Computed values

1. Hf₂Si contact to Ge(111): r²SCAN energy per unit interface area 0.691 J/m2
2. film of SiC(110) [F4̄3m] on Cu₂O(110): r2SCAN+rVV10 shortest interatomic distance across the interface 1.71 angstrom
3. W(110) deposited on ZrO₂(110) (polar orthorhombic hafnia structure): r2SCAN+rVV10 with HSE06 band edges n-type barrier height 1.73 eV
4. film of CuBS₂(101) on t-HfO₂(100), coincidence cell 2: r2SCAN+rVV10 ideal work of separation 0.846 J/m2, shortest interatomic distance across the interface 1.90 angstrom, interface dipole Δ 0.828 eV
5. film of Nb₃Te(100) on Y₃TaO₇(010): r2SCAN+rVV10 shortest interatomic distance across the interface 2.20 angstrom, interface dipole Δ 0.849 eV
6. BaF₂(111) on TaON(100): r2SCAN+rVV10 with HSE06 band edges valence band lineup (BaF₂ measured from TaON) -3.17 eV, conduction band lineup (BaF₂ measured from TaON) 2.58 eV
7. hexagonal MoTe₂(0001) on BeS(111)A, coincidence cell 2: r2SCAN+rVV10 with HSE06 band edges valence band lineup (MoTe₂ measured from BeS) 0.685 eV, conduction band lineup (MoTe₂ measured from BeS) -2.19 eV
8. film of Cu(111) on TiSi₂(001) [Fddd], coincidence cell 2: r2SCAN+rVV10 ideal work of separation 3.18 J/m2, shortest interatomic distance across the interface 2.29 angstrom, ΔΦ (Cu relative to TiSi₂) 1.08 eV
9. film of NiSi₂(110) on RbI(100): r2SCAN+rVV10 shortest interatomic distance across the interface 3.10 angstrom, interface dipole Δ 1.04 eV
10. RhGe contact to GaAs(110): r2SCAN with HSE06 band edges (remark: this method failed a lab check: a barrier's change between two contacts on one III–V crystal; this method failed a lab check: a barrier's change between two nitrides or other such compounds on Si or Ge) n-type barrier height 0.678 eV, p-type barrier height 0.547 eV
11. Rh₂LaAs₂ [P4/nmm, #129]: r²SCAN (remark: the magnetic order is undecided) magnetic moment 0.0 Bohr magnetons per atom
12. Ca₂Si(001) on BeF₂(101̄0): r2SCAN+rVV10 with HSE06 band edges valence band lineup (Ca₂Si measured from BeF₂) 8.65 eV